{"compound": "diffusion of the interstitial B along the (114)[1-10] symmetric tilt grain boundary in C11b MoSi2", "method": "DFT (PBEsol)", "remark": "not checked against measurements; a path might leave an antisite behind", "migration energy along [11̄0] [eV]": 1.63, "lowest-direction migration energy relative to bulk [eV]": -0.32, "migration barrier in the easiest direction minus the bulk's, plus the segregation energy [eV]": -1.79}
{"compound": "RuAl", "space_group": "Pm3̄m, cubic", "system": "germanium diffusion by exchange with a vacancy, Ge substituting for Ru together with an Ru vacancy as the initial state, whose lowest-energy solute-vacancy complex places Ge on an Al site", "method": "RPBE on r2SCAN geometries", "remark": "not checked against measurements; an upper bound; activation energies built on it missed their lab check", "Em (3D) [eV]": 2.16, "peak energy of the highest impurity–vacancy exchange step, measured from the most strongly bound impurity–vacancy pair [eV]": 1.60}
{"compound": "NbAl₃", "space_group": "I4/mmm, tetragonal", "system": "germanium diffusion by exchange with a vacancy, on the Al sublattice, in a pair with one Al vacancy", "method": "r2SCAN meta-GGA", "remark": "not checked against measurements; activation energies built on it missed their lab check", "in-plane migration barrier, (001) plane [eV]": 1.24, "upper bound on the 3D migration barrier [eV]": 1.53, "peak energy of the highest impurity–vacancy exchange step, measured from the most strongly bound impurity–vacancy pair [eV]": 1.03}
{"compound": "OsAl", "space_group": "Pm-3m", "system": "V migration by the vacancy mechanism, on Al's site, paired with a vacancy of Al", "method": "optB86b-vdW on r2SCAN geometries", "remark": "not checked against measurements; a lower, disordered structure isn't counted; activation energies built on it missed their lab check", "Em (3D) [eV]": 4.42, "peak energy of the highest impurity–vacancy exchange step, measured from the most strongly bound impurity–vacancy pair [eV]": 4.42}
{"compound": "RuSi", "space_group": "Pm3̄m, cubic", "system": "gold diffusion by exchange with a vacancy, on the Ru sublattice, in a pair with one Ru vacancy", "method": "r2SCAN meta-GGA", "remark": "not checked against measurements; an upper bound; activation energies built on it missed their lab check", "Em (3D) [eV]": 3.98, "peak energy of the highest impurity–vacancy exchange step, measured from the most strongly bound impurity–vacancy pair [eV]": 2.05}
{"compound": "HfC", "space_group": "Fm-3m", "system": "Mg migration by the interstitial mechanism", "method": "optB86b-vdW on r2SCAN geometries", "remark": "not checked against measurements", "Em (3D) [eV]": 1.57, "transition-state solution energy of Mg, highest saddle, vs. elemental bulk Mg [eV]": 9.30}
{"compound": "Ni3Si", "space_group": "Pm-3m", "system": "Ru migration by the vacancy mechanism, on Ni's site, paired with a vacancy of Ni", "method": "PBEsol on r2SCAN geometries", "remark": "not checked against measurements; an upper bound; activation energies built on it missed their lab check", "Em (3D) [eV]": 1.25, "peak energy of the highest impurity–vacancy exchange step, measured from the most strongly bound impurity–vacancy pair [eV]": 1.14}
{"compound": "Ru₂Al₃", "space_group": "I4/mmm, tetragonal", "system": "nickel diffusion by exchange with a vacancy, on the Al sublattice, in a pair with one Al vacancy", "method": "optB86b-vdW on r2SCAN geometries", "remark": "not checked against measurements; an upper bound; activation energies built on it missed their lab check", "in-plane migration barrier, (001) plane [eV]": 0.82, "upper bound on the 3D migration barrier [eV]": 2.32, "peak energy of the highest impurity–vacancy exchange step, measured from the most strongly bound impurity–vacancy pair [eV]": 0.38}